First-principles data

When Ta migration by the interstitial mechanism in BAs (zinc-blende, charge 0, unpaired electrons: 1) is calculated with RPA+ on HSE06's orbitals (remark: this method missed its lab check), the migration energy for three-dimensional diffusion is 3.18 eV. We ran DFT-r2SCAN on Ag_i migration in zircon-type hafnium orthosilicate (q=0, unpaired electrons: 1) (remark: this method missed its lab check) and found that its migration barrier along [0 0 1] is 0.08 eV. When S migration by the interstitial mechanism in Zr2TaS6 (C2/m) (path: the easiest) is calculated with r2SCAN+rVV10 on a learned potential's paths, the migration energy is 0.68 eV. When N migration by the vacancy mechanism in SnO2 (rutile, on O's site, paired with a vacancy of O, charge +1) is calculated with RPA+ on HSE06's orbitals (remark: this method missed its lab check), the migration barrier along [0 0 1] is 2.01 eV.